Calculated properties

crystal  case  functional  remark  reaction energy for separately adsorbed reactants and products [eV]
reaction Al(C2H5)2(acac)* → Al(C2H5)2* + acac* on Al-terminated Ni2Al3(10-11)  acac: acetylacetonate  r2SCAN+rVV10//rev-vdW-DF2  this method puts whole depositions too far uphill  0.38